{"compound": "amorphous Ge26S58Te16", "method": "r2SCAN+rVV10", "remark": "a learned potential made the glass; this method failed its lab check; its conductivities tend to be low", "Allen–Feldman κ at 100 K [W m⁻¹ K⁻¹]": 0.137, "Allen–Feldman κ at 150 K [W m⁻¹ K⁻¹]": 0.153, "Allen–Feldman κ at 200 K [W m⁻¹ K⁻¹]": 0.161, "Allen–Feldman κ at 250 K [W m⁻¹ K⁻¹]": 0.167, "Allen–Feldman κ at 400 K [W m⁻¹ K⁻¹]": 0.173, "Allen–Feldman κ at 500 K [W m⁻¹ K⁻¹]": 0.175}
{"compound": "amorphous 84.9SnO2-3.8Al2O3-3.8In2O3-7.5ZnO (mol%)", "method": "r2SCAN+rVV10", "remark": "a learned potential made the glass; this method failed its lab check; its conductivities tend to be low", "Allen–Feldman κ at 100 K [W m⁻¹ K⁻¹]": 0.436, "Allen–Feldman κ at 150 K [W m⁻¹ K⁻¹]": 0.586, "Allen–Feldman κ at 200 K [W m⁻¹ K⁻¹]": 0.691, "Allen–Feldman κ at 250 K [W m⁻¹ K⁻¹]": 0.765, "Allen–Feldman κ at 400 K [W m⁻¹ K⁻¹]": 0.883, "Allen–Feldman κ at 500 K [W m⁻¹ K⁻¹]": 0.919}
{"compound": "amorphous 76.6SiO2-17TiO2-6.4Al2O3 (mol%)", "method": "r2SCAN+rVV10", "remark": "a learned potential made the glass; this method failed its lab check; its conductivities tend to be low", "Allen–Feldman κ at 600 K [W m⁻¹ K⁻¹]": 1.09}
{"compound": "amorphous Ge43As9Te25Se23", "method": "r2SCAN+rVV10", "remark": "a learned potential made the glass; this method failed its lab check; its conductivities tend to be low", "Allen–Feldman κ at 600 K [W m⁻¹ K⁻¹]": 0.169}
{"compound": "amorphous Ge25Sb18Se57", "method": "r2SCAN+rVV10", "remark": "a learned potential made the glass; this method failed its lab check; its conductivities tend to be low", "Allen–Feldman κ at 600 K [W m⁻¹ K⁻¹]": 0.166}
{"compound": "amorphous Si26As14Te48S12", "method": "r2SCAN+rVV10", "remark": "a learned potential made the glass; this method failed its lab check; its conductivities tend to be low", "Allen–Feldman κ at 100 K [W m⁻¹ K⁻¹]": 0.0992, "Allen–Feldman κ at 150 K [W m⁻¹ K⁻¹]": 0.104, "Allen–Feldman κ at 200 K [W m⁻¹ K⁻¹]": 0.107, "Allen–Feldman κ at 250 K [W m⁻¹ K⁻¹]": 0.109, "Allen–Feldman κ at 400 K [W m⁻¹ K⁻¹]": 0.111, "Allen–Feldman κ at 500 K [W m⁻¹ K⁻¹]": 0.111}
{"compound": "amorphous 40.8La2O3-59.2ZrO2 (mol%)", "method": "r2SCAN+rVV10", "remark": "a learned potential made the glass; this method failed its lab check; its conductivities tend to be low", "Allen–Feldman κ at 100 K [W m⁻¹ K⁻¹]": 0.421, "Allen–Feldman κ at 150 K [W m⁻¹ K⁻¹]": 0.565, "Allen–Feldman κ at 200 K [W m⁻¹ K⁻¹]": 0.662, "Allen–Feldman κ at 250 K [W m⁻¹ K⁻¹]": 0.727, "Allen–Feldman κ at 400 K [W m⁻¹ K⁻¹]": 0.822, "Allen–Feldman κ at 500 K [W m⁻¹ K⁻¹]": 0.850}
{"compound": "amorphous Ge11Se81Te8", "method": "r2SCAN+rVV10", "remark": "a learned potential made the glass; this method failed its lab check; its conductivities tend to be low", "Allen–Feldman κ at 100 K [W m⁻¹ K⁻¹]": 0.122, "Allen–Feldman κ at 150 K [W m⁻¹ K⁻¹]": 0.127, "Allen–Feldman κ at 200 K [W m⁻¹ K⁻¹]": 0.130, "Allen–Feldman κ at 250 K [W m⁻¹ K⁻¹]": 0.131, "Allen–Feldman κ at 400 K [W m⁻¹ K⁻¹]": 0.132, "Allen–Feldman κ at 500 K [W m⁻¹ K⁻¹]": 0.132}
{"compound": "amorphous Si0.85Al0.15O0.733N0.794", "method": "r2SCAN+rVV10", "remark": "a learned potential made the glass; this method failed its lab check; its conductivities tend to be low", "Allen–Feldman κ at 600 K [W m⁻¹ K⁻¹]": 1.56}
{"compound": "amorphous Hf60Zr28Al12 oxide", "method": "r2SCAN+rVV10", "remark": "a learned potential made the glass; this method failed its lab check; its conductivities tend to be low", "Allen–Feldman κ at 600 K [W m⁻¹ K⁻¹]": 1.07}
{"compound": "amorphous 68.3SiO2-22La2O3-9.8TiO2 (mol%)", "method": "r2SCAN+rVV10", "remark": "a learned potential made the glass; this method failed its lab check; its conductivities tend to be low", "Allen–Feldman κ at 100 K [W m⁻¹ K⁻¹]": 0.361, "Allen–Feldman κ at 150 K [W m⁻¹ K⁻¹]": 0.473, "Allen–Feldman κ at 200 K [W m⁻¹ K⁻¹]": 0.549, "Allen–Feldman κ at 250 K [W m⁻¹ K⁻¹]": 0.603, "Allen–Feldman κ at 400 K [W m⁻¹ K⁻¹]": 0.698, "Allen–Feldman κ at 500 K [W m⁻¹ K⁻¹]": 0.732}
{"compound": "amorphous Ge39Sb19Te22Se20", "method": "r2SCAN+rVV10", "remark": "a learned potential made the glass; this method failed its lab check; its conductivities tend to be low", "Allen–Feldman κ at 600 K [W m⁻¹ K⁻¹]": 0.172}
{"compound": "amorphous Sb22Te59Se19", "method": "r2SCAN+rVV10", "remark": "a learned potential made the glass; this method failed its lab check; its conductivities tend to be low", "Allen–Feldman κ at 600 K [W m⁻¹ K⁻¹]": 0.161}
{"compound": "amorphous 67ZrO2-25HfO2-8SiO2 (mol%)", "method": "r2SCAN+rVV10", "remark": "a learned potential made the glass; this method failed its lab check; its conductivities tend to be low", "Allen–Feldman κ at 600 K [W m⁻¹ K⁻¹]": 1.11}
{"compound": "amorphous B12C79H9 (ρ = 2.801 g/cm³)", "method": "r2SCAN+rVV10", "remark": "a learned potential made the glass; the glass is under strong stress; this method failed its lab check; its conductivities tend to be low", "Allen–Feldman κ at 100 K [W m⁻¹ K⁻¹]": 0.453, "Allen–Feldman κ at 150 K [W m⁻¹ K⁻¹]": 0.870, "Allen–Feldman κ at 200 K [W m⁻¹ K⁻¹]": 1.30, "Allen–Feldman κ at 250 K [W m⁻¹ K⁻¹]": 1.69, "Allen–Feldman κ at 400 K [W m⁻¹ K⁻¹]": 2.53, "Allen–Feldman κ at 500 K [W m⁻¹ K⁻¹]": 2.87}
{"compound": "amorphous Sn71Zn22Ga7 oxide", "method": "r2SCAN+rVV10", "remark": "a learned potential made the glass; this method failed its lab check; its conductivities tend to be low", "Allen–Feldman κ at 100 K [W m⁻¹ K⁻¹]": 0.430, "Allen–Feldman κ at 150 K [W m⁻¹ K⁻¹]": 0.572, "Allen–Feldman κ at 200 K [W m⁻¹ K⁻¹]": 0.672, "Allen–Feldman κ at 250 K [W m⁻¹ K⁻¹]": 0.742, "Allen–Feldman κ at 400 K [W m⁻¹ K⁻¹]": 0.852, "Allen–Feldman κ at 500 K [W m⁻¹ K⁻¹]": 0.886}
{"compound": "amorphous 42.9Nb2O5-47.1HfO2-10TeO2 (mol%)", "method": "r2SCAN+rVV10", "remark": "a learned potential made the glass; this method failed its lab check; its conductivities tend to be low", "Allen–Feldman κ at 100 K [W m⁻¹ K⁻¹]": 0.382, "Allen–Feldman κ at 150 K [W m⁻¹ K⁻¹]": 0.521, "Allen–Feldman κ at 200 K [W m⁻¹ K⁻¹]": 0.623, "Allen–Feldman κ at 250 K [W m⁻¹ K⁻¹]": 0.698, "Allen–Feldman κ at 400 K [W m⁻¹ K⁻¹]": 0.825, "Allen–Feldman κ at 500 K [W m⁻¹ K⁻¹]": 0.868}
{"compound": "amorphous 58.1HfO2-16.3Al2O3-25.6SiO2 (mol%)", "method": "r2SCAN+rVV10", "remark": "a learned potential made the glass; this method failed its lab check; its conductivities tend to be low", "Allen–Feldman κ at 100 K [W m⁻¹ K⁻¹]": 0.347, "Allen–Feldman κ at 150 K [W m⁻¹ K⁻¹]": 0.487, "Allen–Feldman κ at 200 K [W m⁻¹ K⁻¹]": 0.596, "Allen–Feldman κ at 250 K [W m⁻¹ K⁻¹]": 0.677, "Allen–Feldman κ at 400 K [W m⁻¹ K⁻¹]": 0.817, "Allen–Feldman κ at 500 K [W m⁻¹ K⁻¹]": 0.863}
{"compound": "amorphous 59ZnO-21SiO2-20WO3 (mol%)", "method": "r2SCAN+rVV10", "remark": "a learned potential made the glass; this method failed its lab check; its conductivities tend to be low", "Allen–Feldman κ at 600 K [W m⁻¹ K⁻¹]": 0.664}
{"compound": "amorphous 84.3HfO2-8.1Y2O3-7.6ZrO2 (mol%)", "method": "r2SCAN+rVV10", "remark": "a learned potential made the glass; this method failed its lab check; its conductivities tend to be low", "Allen–Feldman κ at 600 K [W m⁻¹ K⁻¹]": 0.964}
{"compound": "amorphous Si0.66Zr0.19La0.15O1.497N0.285", "method": "r2SCAN+rVV10", "remark": "a learned potential made the glass; this method failed its lab check; its conductivities tend to be low", "Allen–Feldman κ at 100 K [W m⁻¹ K⁻¹]": 0.372, "Allen–Feldman κ at 150 K [W m⁻¹ K⁻¹]": 0.514, "Allen–Feldman κ at 200 K [W m⁻¹ K⁻¹]": 0.614, "Allen–Feldman κ at 250 K [W m⁻¹ K⁻¹]": 0.688, "Allen–Feldman κ at 400 K [W m⁻¹ K⁻¹]": 0.820, "Allen–Feldman κ at 500 K [W m⁻¹ K⁻¹]": 0.868}
{"compound": "amorphous As21In17Se56S6", "method": "r2SCAN+rVV10", "remark": "a learned potential made the glass; this method failed its lab check; its conductivities tend to be low", "Allen–Feldman κ at 600 K [W m⁻¹ K⁻¹]": 0.168}
{"compound": "amorphous Ga22Sn24Te54", "method": "r2SCAN+rVV10", "remark": "a learned potential made the glass; this method failed its lab check; its conductivities tend to be low", "Allen–Feldman κ at 100 K [W m⁻¹ K⁻¹]": 0.150, "Allen–Feldman κ at 150 K [W m⁻¹ K⁻¹]": 0.156, "Allen–Feldman κ at 200 K [W m⁻¹ K⁻¹]": 0.159, "Allen–Feldman κ at 250 K [W m⁻¹ K⁻¹]": 0.160, "Allen–Feldman κ at 400 K [W m⁻¹ K⁻¹]": 0.161, "Allen–Feldman κ at 500 K [W m⁻¹ K⁻¹]": 0.162}
{"compound": "amorphous 90SiO2-10GeO2 (mol%)", "method": "r2SCAN+rVV10", "remark": "a learned potential made the glass; this method failed its lab check; its conductivities tend to be low", "Allen–Feldman κ at 100 K [W m⁻¹ K⁻¹]": 0.447, "Allen–Feldman κ at 150 K [W m⁻¹ K⁻¹]": 0.613, "Allen–Feldman κ at 200 K [W m⁻¹ K⁻¹]": 0.726, "Allen–Feldman κ at 250 K [W m⁻¹ K⁻¹]": 0.808, "Allen–Feldman κ at 400 K [W m⁻¹ K⁻¹]": 0.954, "Allen–Feldman κ at 500 K [W m⁻¹ K⁻¹]": 1.01}
{"compound": "amorphous Ge26Se61S13", "method": "r2SCAN+rVV10", "remark": "a learned potential made the glass; this method failed its lab check; its conductivities tend to be low", "Allen–Feldman κ at 600 K [W m⁻¹ K⁻¹]": 0.136}
{"compound": "amorphous Si40Y32Al28 oxynitride with 13% N", "method": "r2SCAN+rVV10", "remark": "a learned potential made the glass; this method failed its lab check; its conductivities tend to be low", "Allen–Feldman κ at 100 K [W m⁻¹ K⁻¹]": 0.430, "Allen–Feldman κ at 150 K [W m⁻¹ K⁻¹]": 0.603, "Allen–Feldman κ at 200 K [W m⁻¹ K⁻¹]": 0.725, "Allen–Feldman κ at 250 K [W m⁻¹ K⁻¹]": 0.812, "Allen–Feldman κ at 400 K [W m⁻¹ K⁻¹]": 0.958, "Allen–Feldman κ at 500 K [W m⁻¹ K⁻¹]": 1.01}
{"compound": "amorphous 40.4ZnO-31.9GeO2-21.3WO3-6.4Ga2O3 (mol%)", "method": "r2SCAN+rVV10", "remark": "a learned potential made the glass; this method failed its lab check; its conductivities tend to be low", "Allen–Feldman κ at 100 K [W m⁻¹ K⁻¹]": 0.370, "Allen–Feldman κ at 150 K [W m⁻¹ K⁻¹]": 0.469, "Allen–Feldman κ at 200 K [W m⁻¹ K⁻¹]": 0.531, "Allen–Feldman κ at 250 K [W m⁻¹ K⁻¹]": 0.574, "Allen–Feldman κ at 400 K [W m⁻¹ K⁻¹]": 0.645, "Allen–Feldman κ at 500 K [W m⁻¹ K⁻¹]": 0.669}
{"compound": "amorphous Zn74Mg15Zr11 oxide", "method": "r2SCAN+rVV10", "remark": "a learned potential made the glass; this method failed its lab check; its conductivities tend to be low", "Allen–Feldman κ at 100 K [W m⁻¹ K⁻¹]": 0.468, "Allen–Feldman κ at 150 K [W m⁻¹ K⁻¹]": 0.613, "Allen–Feldman κ at 200 K [W m⁻¹ K⁻¹]": 0.712, "Allen–Feldman κ at 250 K [W m⁻¹ K⁻¹]": 0.779, "Allen–Feldman κ at 400 K [W m⁻¹ K⁻¹]": 0.881, "Allen–Feldman κ at 500 K [W m⁻¹ K⁻¹]": 0.910}
{"compound": "amorphous 69.5Al2O3-22SrO-8.5ZrO2 (mol%)", "method": "r2SCAN+rVV10", "remark": "a learned potential made the glass; this method failed its lab check; its conductivities tend to be low", "Allen–Feldman κ at 100 K [W m⁻¹ K⁻¹]": 0.489, "Allen–Feldman κ at 150 K [W m⁻¹ K⁻¹]": 0.743, "Allen–Feldman κ at 200 K [W m⁻¹ K⁻¹]": 0.934, "Allen–Feldman κ at 250 K [W m⁻¹ K⁻¹]": 1.08, "Allen–Feldman κ at 400 K [W m⁻¹ K⁻¹]": 1.31, "Allen–Feldman κ at 500 K [W m⁻¹ K⁻¹]": 1.39}
{"compound": "amorphous 65.3In2O3-21.5WO3-13.2SiO2 (mol%)", "method": "r2SCAN+rVV10", "remark": "a learned potential made the glass; this method failed its lab check; its conductivities tend to be low", "Allen–Feldman κ at 100 K [W m⁻¹ K⁻¹]": 0.396, "Allen–Feldman κ at 150 K [W m⁻¹ K⁻¹]": 0.508, "Allen–Feldman κ at 200 K [W m⁻¹ K⁻¹]": 0.583, "Allen–Feldman κ at 250 K [W m⁻¹ K⁻¹]": 0.634, "Allen–Feldman κ at 400 K [W m⁻¹ K⁻¹]": 0.712, "Allen–Feldman κ at 500 K [W m⁻¹ K⁻¹]": 0.736}
{"compound": "amorphous Ge33Si8S30Se29", "method": "r2SCAN+rVV10", "remark": "a learned potential made the glass; this method failed its lab check; its conductivities tend to be low", "Allen–Feldman κ at 600 K [W m⁻¹ K⁻¹]": 0.197}
{"compound": "amorphous H35Si30N25O10 (ρ = 2.206 g/cm³)", "method": "r2SCAN+rVV10", "remark": "a learned potential made the glass; this method failed its lab check; its conductivities tend to be low", "Allen–Feldman κ at 100 K [W m⁻¹ K⁻¹]": 0.329, "Allen–Feldman κ at 150 K [W m⁻¹ K⁻¹]": 0.469, "Allen–Feldman κ at 200 K [W m⁻¹ K⁻¹]": 0.571, "Allen–Feldman κ at 250 K [W m⁻¹ K⁻¹]": 0.650, "Allen–Feldman κ at 400 K [W m⁻¹ K⁻¹]": 0.803, "Allen–Feldman κ at 500 K [W m⁻¹ K⁻¹]": 0.861}